| Formula | Symmetry | Theory | Remark | Result | lab value |
|---|---|---|---|---|---|
| AsSeBr | P21/m | r2SCAN+rVV10 | - | hole density of states mass 2.6 m_e; effective density of valence states at 300 K 1e+20 per cm³; distance to the next valence band 0.58 eV | - |
| AgMnTe2 | P1 | r2SCAN+rVV10 | - | volume 27 Å³ per atom | - |
| BaAgAu | P-6m2 | r2SCAN | - | states at the Fermi level per eV per atom of its element (Ba 5d) 0.39; states at the Fermi level per eV per atom of its element (Ag 4d) 0.022; states at the Fermi level per eV per atom of its element (Au 5d) 0.031 | - |
| VMo2 | Cmcm | r2SCAN | - | bulk modulus 249 GPa | - |
| Fe3Co4Al | P4/mmm | r2SCAN+SOC | - | orbital moments (spins along c, Co) 0.050 μB; orbital moments (spins along a, Co) 0.050 μB | - |
| AgPdTe | P4/nmm | HSE06 | - | computed band gap with spin-orbit coupling 0.00 eV | - |
| La5Pd2In | I4/mcm | r2SCAN | - | resistivity times mean free path along worst axis 34.2 ×10⁻¹⁶ Ω m²; spin polarisation of current 4 % | - |
| KSiSe3 | P-1 | HSE06 | - | computed band gap 2.3 eV | - |
| CoNi2As4 | C2/m | r2SCAN | - | reflectance (450 nm) 52 %; reflectance (550 nm) 55 %; reflectance (633 nm) 56 %; reflectance (650 nm) 57 % | - |
| wurtzite MgS | P6_3mc | r2SCAN shifted to the HSE06 gap | - | refractive index at long wavelengths 1.97; electronic permittivity 3.87; refractive index at 589 nm 2.02; birefringence at long wavelengths 0.014; birefringence at 589 nm 0.017; Abbe number 25 | MgS (Fm-3m): refractive index = 2.268 (at 589 nm, 298 K); MgS (rock-salt, Fm-3m): electronic permittivity = 5.11 |
| BaCaAs2O7 | P-1 | r2SCAN shifted to the HSE06 gap | - | refractive index at 589 nm (at 35° from a) 1.74; refractive index at 589 nm (along c) 1.74; refractive index at 589 nm (at 43° from b) 1.75 | - |
| Zr5Si3 | I4/mcm | r2SCAN | - | energy of formation -0.8 eV per atom | Zr5Si3 (hexagonal, P63/mcm): formation enthalpy = -614.2 kJ/mol |
| Ca4Ag3 | R-3m | r2SCAN | - | states at the Fermi level 0.91 per eV per atom | - |
| Ni2PdPt | P4/mmm | r2SCAN | - | electrons per atom (filled shells, Ni 3d) 8.7; band centre from the Fermi level (filled shells, Ni 3d) -1.99 eV; electrons per atom (filled shells, Pd 4d) 9.3; band centre from the Fermi level (filled shells, Pd 4d) -3.45 eV; electrons per atom (filled shells, Pt 5d) 9.1; band centre from the Fermi level (filled shells, Pt 5d) -3.56 eV | - |
| Hf3Cu2Au | P4mm | r2SCAN | - | states at Fermi level with spin-orbit coupling 0.71 per eV per atom | - |
| HgZnS2 | P-4m2 | r2SCAN shifted to the HSE06 gap | - | computed onset above band gap 0.03 eV; onset of direct absorption at 10 per μm 2.90 eV; direct absorption at 589 nm 5.3 per μm; efficiency of an ideal solar cell 0.5 μm thick by direct absorption 29.6 % | - |
| C24H8 | Cmc2_1 | r2SCAN+rVV10 | - | mean Bader basin volume (C) 13.6 Å³; mean Bader basin volume (H) 6.4 Å³ | - |
| HgNiPaSe3 | P-1 | HSE06 | - | computed least direct gap 1.22 eV; computed band gap with spin-orbit coupling 1.15 eV | - |
| η-UO3 | - | r2SCAN | - | mean Bader basin volume (U) 14.3 Å³; mean Bader basin volume (O) 13.2 Å³ | - |
| YNi3Ga2 | P6/mmm | r2SCAN | - | mean Bader charge (Y) 1.73 e; mean Bader charge (Ni) -0.55 e; mean Bader charge (Ga) -0.04 e | - |
| pyrite-type PdN2 | Pa-3 | r2SCAN | - | wavelength (dip in reflectance) 520 nm; reflectance (dip in reflectance) 47 % | - |
| C9H11ClN4 | P-1 | r2SCAN+rVV10 | - | electron density of states mass 9.9 m_e; effective density of conduction states at 300 K 7.8e+20 per cm³; distance to the next conduction band 0.22 eV; hole mass 13 m_e; hole density of states mass 11 m_e; effective density of valence states at 300 K 9.2e+20 per cm³ | - |
| Na4Pu3ZrS8 | R-3m | r2SCAN | - | mean Bader charge (Na) 0.87 e; mean Bader charge (Pu) 1.73 e; mean Bader charge (Zr) 2.13 e; mean Bader charge (S) -1.35 e | - |
| BaAuGe2 | Cmcm | r2SCAN | metallic, and in good metals electrons carry most of the heat | bulk over shear modulus 2.14; longitudinal sound speed 3.33 km/s; transverse sound speed 1.79 km/s; mean sound speed 2.00 km/s; Debye temperature 200 K; minimum lattice thermal conductivity 0.43 W/(m K) | - |